Computed values

- trigonal Bi₃Te₂Se in No. 164, on the lattice of Bi3Te2S: PBE+D3(BJ) avg. NN distance rNN 3.019 angstrom, average nearest-neighbor distance at the 3-coordinate Se site 2.881 angstrom
- orthorhombic SnSi in No. 51, -3% biaxial strain in the (010) plane, other dimensions held: DFT-PBEsol avg. NN distance rNN 2.499 angstrom, minimum first-shell distance around Si 2.382 angstrom, d_max from Si to its first coordination shell 2.536 angstrom
- rhombohedral Hg₅S₃Se₂ in No. 160, on the lattice of Cd5S3Se2: DFT-PBE avg. NN distance rNN 2.589 angstrom, average nearest-neighbor distance at the 4-coordinate Hg site 2.617 angstrom
- PtBi2 in I4/mmm, +2% biaxial strain in the (001) plane, other dimensions held: PBE+D3(BJ) avg. NN distance rNN 2.992 angstrom, minimum first-shell distance around Bi 2.992 angstrom, d_max from Bi to its first coordination shell 2.992 angstrom
- rhombohedral ScIn₂GaO₆ in No. 146, +3% biaxial strain in the (0001) plane, other dimensions held: DFT-PBE avg. NN distance rNN 2.092 angstrom, minimum first-shell distance around O 2.029 angstrom, d_max from O to its first coordination shell 2.321 angstrom
- cubic carbon (C) in No. 227, -1.5% biaxial strain in the (001) plane, other dimensions held: DFT-PBE avg. NN distance rNN 1.532 angstrom, minimum first-shell distance around C 1.532 angstrom, d_max from C to its first coordination shell 1.532 angstrom
- indium(I) iodide (InI), nanosheet, -0.5% uniaxial strain in its plane, at right angles to a shortest lattice vector: DFT-PBE avg. NN distance rNN 3.241 angstrom, thickness between the outermost atoms 3.447 angstrom, minimum first-shell distance around In 3.241 angstrom, d_max from In to its first coordination shell 3.497 angstrom, in-plane lateral strain 0.337 %
- monoclinic Hf₂TiS₆ in No. 12, +2% biaxial strain in the (001) plane, other dimensions held: r²SCAN+D3(BJ) avg. NN distance rNN 2.490 angstrom, minimum first-shell distance around Hf 2.525 angstrom, d_max from Hf to its first coordination shell 2.565 angstrom
- trigonal PbSi₅C₅Sn in No. 143, on the lattice of GeSi5C5Sn: DFT-PBE avg. NN distance rNN 1.965 angstrom, average nearest-neighbor distance at the 4-coordinate Pb site 2.460 angstrom
- hexagonal titanium diboride (TiB₂) in No. 191, on the lattice of HfB2: DFT-PBEsol avg. NN distance rNN 2.037 angstrom, average nearest-neighbor distance at the 12-coordinate Ti site 2.499 angstrom
- InGaScN3 in I4mm, on the lattice of InGaAlN3: DFT-PBE avg. NN distance rNN 2.070 angstrom, average nearest-neighbor distance at the 5-coordinate Sc site 2.129 angstrom
- monoclinic diphosphorus triselenide (P₂Se₃) in No. 14, on the lattice of As2Se3: PBE+D3(BJ) avg. NN distance rNN 2.324 angstrom, average nearest-neighbor distance at the 3-coordinate P site 2.341 angstrom
- niobium disulfide (NbS₂), nanosheet, +1% biaxial strain in its plane: DFT-PBEsol avg. NN distance rNN 2.468 angstrom, thickness between the outermost atoms 3.092 angstrom, minimum first-shell distance around Nb 2.468 angstrom, d_max from Nb to its first coordination shell 2.468 angstrom
- monoclinic KSrFe₄As₄ in No. 12, +1% uniaxial strain along [001], other dimensions held: DFT-PBEsol avg. NN distance rNN 2.490 angstrom, minimum first-shell distance around K 3.277 angstrom, d_max from K to its first coordination shell 3.873 angstrom
- AgBGe in P63/mmc, on the lattice of AgBSi: DFT-PBEsol avg. NN distance rNN 2.264 angstrom, average nearest-neighbor distance at the 3-coordinate Ge site 1.981 angstrom
- W2MoO9 in Cmmm, +4.5% biaxial strain in the (001) plane, other dimensions held: DFT-PBEsol avg. NN distance rNN 1.937 angstrom, minimum first-shell distance around O 1.901 angstrom, d_max from O to its first coordination shell 1.976 angstrom
- orthorhombic Ta₃Al₅ in No. 47, +1.8% shear strain between [010] and [100]: DFT-PBE avg. NN distance rNN 2.769 angstrom, minimum first-shell distance around Ta 2.738 angstrom, d_max from Ta to its first coordination shell 3.015 angstrom
- orthorhombic CeNi₄Si in No. 65, +1.5% biaxial strain in the (001) plane, other dimensions held: DFT-PBE avg. NN distance rNN 2.486 angstrom, minimum first-shell distance around Ce 2.820 angstrom, d_max from Ce to its first coordination shell 3.271 angstrom
- AlB2-type vanadium diboride, -3% biaxial strain in the (0001) plane, other dimensions held: DFT-PBE avg. NN distance rNN 1.872 angstrom, minimum first-shell distance around B 1.678 angstrom, d_max from B to its first coordination shell 1.678 angstrom
- Cd3Sc2SiO8 in Cm, on the lattice of Cd3Ga2SiO8: DFT (LDA) avg. NN distance rNN 1.925 angstrom, average nearest-neighbor distance at the 5-coordinate Sc site 1.962 angstrom
- Y5Al3N8 in C2/m, on the lattice of Sc5Al3N8: DFT-r2SCAN avg. NN distance rNN 2.107 angstrom, average nearest-neighbor distance at the 6-coordinate Y site 2.251 angstrom
- monoclinic Ti₈Si₅Ge₃ in No. 6, +3% uniaxial strain along [010], other dimensions held: DFT-PBE avg. NN distance rNN 2.620 angstrom, minimum first-shell distance around Ti 2.605 angstrom, d_max from Ti to its first coordination shell 3.124 angstrom
- monoclinic GePb₅C₅Sn in No. 8, +3% biaxial strain in the (001) plane, other dimensions held: DFT-PBEsol avg. NN distance rNN 2.319 angstrom, minimum first-shell distance around Ge 2.594 angstrom, d_max from Ge to its first coordination shell 2.674 angstrom
- HgZnS2 in P3m1, -3.6% biaxial strain in the (0001) plane, other dimensions held: DFT-PBEsol avg. NN distance rNN 2.319 angstrom, minimum first-shell distance around S 2.261 angstrom, d_max from S to its first coordination shell 2.484 angstrom